First-principles data

| compound | space group | case | theory | remark | result |
|---|---|---|---|---|---|
| bixbyite In2O3 | Ia-3 | Mg on In's site next to Mo on In's site, charge +2, on the In site with 6 O at 2.18 Å and the In site with 6 O at 2.13 to 2.23 Å | r²SCAN | - | atoms-in-molecules (AIM) charge of one indium atom 4.3 Å from the defect's center 1.93 e; atoms-in-molecules (AIM) charge of one indium atom 4.4 Å from the defect's center 1.93 e; atoms-in-molecules (AIM) charge of one indium atom 4.9 Å from the defect's center 1.93 e |
| the second transition state in the aqueous cleavage of the Ge-Si bond of GeH(OH)2-SiH3 (a cluster model of SiGe) by HF2⁻ with NH4⁺ | - | 3 further explicit waters, etchant at 1 mol/L, its parts already together, associative path; at this point: Ge-Si breaks | B3LYP-D4/C-PCM | - | r(Ge–Si_leaving) 3.495 angstrom; magnitude of the imaginary frequency ν‡ 109 cm⁻¹ |
| elementary step CCHCHCHC* + * → CCHCHCC* + H* on Cu(111) | - | - | harmonic transition-state theory on r2SCAN+rVV10//rev-vdW-DF2 | the same calculation in rev-vdW-DF2 missed its lab check on barriers; a much lower path may exist | log10 kb (s⁻¹ per site, unit coverages) at 300 °C 2.6 |
| NiSi2 | Fm-3m | Rh-on-Si substitution, element-rich limits at μi = μi(pure element) or where a vacancy formation energy reaches zero, other compounds neglected | optB86b-vdW on r2SCAN geometries | not checked against measurements; may not be converged with the cell's size | solution energy of Rh under Ni-rich conditions, relative to bulk Rh -1.38 eV; solution energy of Rh under Si-rich conditions, relative to bulk Rh -0.89 eV |
| C | Fd-3m | substitutional Mo atom, charge -1, spin 1/2, about D2d symmetry, nucleus: C with 4 C at 1.52 to 1.55 Å, 3.93 Å from the atom with the most spin, mean of 4 alike | DD-PBE0 on HSE06 geometries | - | A_iso(¹³C) 3.98 MHz; b(¹³C) (where A∥ = a + 2b) 0.70 MHz; integrated spin magnetization in the atom's Voronoi volume 0.004 electrons |
| perovskite-type SrTiO3 in which sodium replaces 4 of the strontium atoms and tantalum replaces 4 of the titanium atoms in 8 formula units | - | single stress-free SQS cell, P1, axes apc ≤ bpc ≤ cpc | r2SCAN+rVV10 | not checked against measurements | a-axis lattice constant 3.878 angstrom; length of lattice vector b 3.904 angstrom; c lattice parameter 3.929 angstrom; V/Z 59.49 Å3 |
| the gas-phase protolysis ScCp3 + N2H4 → Sc(NH2NH)Cp2 + CpH | - | - | ωB97X-D3(BJ) | - | molar entropy of the transition structure for elementary step 1 of 2 on the singlet PES relative to the separated reactants (298 K, 1 bar) -161.5 J/(mol K); ΔE_ZPE (separated reactants → transition state of singlet step 1 of 2) 0.1 kJ/mol |
| homogeneous gas reaction Ga(CH3)3 + Br → Ga(CH2)(CH3)2 + HBr (abstraction by Br) | - | - | PBE0-D3(BJ)//ωB97X-D3(BJ) | the same calculation in ωB97M-V missed its lab check on activation energies; the saddle lies below the separated products | enthalpy of the doublet transition state relative to the separated reactants at 298 K 28.1 kJ/mol |
| alpha-Al2O3 | R-3c | Hf-on-Al substitution, q = -1, defect density 1×10²⁰ cm⁻³, without phonon-carrier scattering, orientational average | PBEsol (partly with r2SCAN force constants) + T-matrix and Boltzmann transport | the same calculation in r2SCAN missed its lab check on dopants that give free carriers; may not be converged in the phonon mesh | LTC at 300 K with the defect modelled solely by its mass difference ΔM 26.1 W/mK |
| amorphous phase of In-Ga-Zn-O with 5:1:3 cation stoichiometry | - | O atom (bonded to 1 In, 1 Ga and 1 Zn; 3.61 Å from the defect) at interstitial H (charge +1; as a hydroxyl; nearest metals In at 2.5 Å, In at 2.6 Å, Zn at 2.6 Å, In at 2.7 Å and Zn at 2.7 Å) | HSE06 on r2SCAN geometries | such values missed their lab check; a learned potential made the glass | electric quadrupole coupling constant C_Q of the O-17 nucleus 5.58 MHz |
| SiH2I2 adsorbed on Co/Si-terminated CoSi(100) precovered with 3.4 CO per nm² | - | 1.17 nm² cell | r2SCAN+rVV10//rev-vdW-DF2 | the same calculation in rev-vdW-DF2 missed its lab check on clean surfaces; an adsorbed state may be short-lived; an adsorbate has partly split; it may split as it lands; the slab's lower magnetic state isn't used | weakening of adsorption relative to the clean surface (positive if weaker) 0.13 eV |
| wurtzite AlN | P63mc | S on N's site next to S on N's site, in its lowest form at each charge | HSE06 | the pair may not be bound; its two charges lie on unlike sites or axes; not checked against measurements | (+1/0) charge transition level above the VBM at -1.5% hydrostatic volume change 5.056 eV; (+1/0) charge transition level above the VBM at +1.5% hydrostatic volume change 4.992 eV; ε(+1/0) − E_VBM at -2% biaxial (001) strain 5.122 eV; ε(+1/0) − E_VBM at +2% biaxial (001) strain 4.851 eV; thermodynamic transition level (+1/0) relative to the valence band maximum, uniaxial stress along [100] giving -1% strain, energetically preferred orientation 5.024 eV; thermodynamic transition level (+1/0) relative to the valence band maximum, uniaxial stress along [100] giving +1% strain, energetically preferred orientation 4.960 eV |